Computed values

MACE-MPA-0 (machine-learned potential) gives RuLaBa2O6 (P-1) (pressure: 5 GPa) a relative enthalpy ΔH vs. the R-3 polymorph of -0.100 meV atom⁻¹. DFT (PBEsol) predicts that Ge-IV (pressure: 2.5 GPa) (remark: doubtful: it includes the strain energy of another functional's geometry) has a relative enthalpy ΔH vs. the R-3 polymorph of 7.200 meV atom⁻¹.